First-principles data

compound  space group  functional  result
Pt₂Sn₄Y₃  C2/m  r²SCAN  platinum electric field gradient (Vzz) 22.5 ×10²¹ V/m²; Pt quadrupolar asymmetry parameter ηQ 0.58
Ca5PdAu2  Pbam  r²SCAN  gold electric field gradient (Vzz) 6.04 ×10²¹ V/m²; Au quadrupolar asymmetry parameter ηQ 0.32
AuInS₂  Ibam  r2SCAN+rVV10  gold electric field gradient (Vzz) -50.1 ×10²¹ V/m²; Au quadrupolar asymmetry parameter ηQ 0.05; Au quadrupolar coupling constant CQ (absolute value) 663 MHz; position of the highest-frequency peak in the gold NQR spectrum 331 MHz
Sc4Pt2ZnGa  R-3m  r²SCAN  platinum electric field gradient (Vzz) -0.01 ×10²¹ V/m²
Rh2IrInB  P4/mmm  r²SCAN  boron electric field gradient (Vzz) -0.35 ×10²¹ V/m²
Ge₃IrLa₄  Pmm2  r²SCAN  iridium electric field gradient (Vzz) -19.0 ×10²¹ V/m²; Ir quadrupolar asymmetry parameter ηQ 0.95; Ir quadrupolar coupling constant CQ (absolute value) 375 MHz; position of the highest-frequency peak in the iridium NQR spectrum 214 MHz
YIrAl2  Cmcm  r²SCAN  iridium electric field gradient (Vzz) -7.08 ×10²¹ V/m²; Ir quadrupolar asymmetry parameter ηQ 0.69; Ir quadrupolar coupling constant CQ (absolute value) 140 MHz; position of the highest-frequency peak in the iridium NQR spectrum 75.1 MHz
Ni₃Pt₄Ti  I4/mmm  r²SCAN  platinum electric field gradient (Vzz) 10.6 ×10²¹ V/m²; Pt quadrupolar asymmetry parameter ηQ 0.24
IrLa₃O₇  Cmcm  r²SCAN  iridium electric field gradient (Vzz) -30.0 ×10²¹ V/m²; Ir quadrupolar asymmetry parameter ηQ 0.85; Ir quadrupolar coupling constant CQ (absolute value) 592 MHz; position of the highest-frequency peak in the iridium NQR spectrum 330 MHz
CPt₂Y₆  P2₁/c  r²SCAN  platinum electric field gradient (Vzz) 20.3 ×10²¹ V/m²; Pt quadrupolar asymmetry parameter ηQ 0.33
AlBaPt₂Zn  I4̄m2  r²SCAN  platinum electric field gradient (Vzz) -13.4 ×10²¹ V/m²; Pt quadrupolar asymmetry parameter ηQ 0.24
Cu8AuAl2  C2/m  r²SCAN  gold electric field gradient (Vzz) 4.21 ×10²¹ V/m²; Au quadrupolar asymmetry parameter ηQ 0.92; Au quadrupolar coupling constant CQ (absolute value) 55.7 MHz; position of the highest-frequency peak in the gold NQR spectrum 31.5 MHz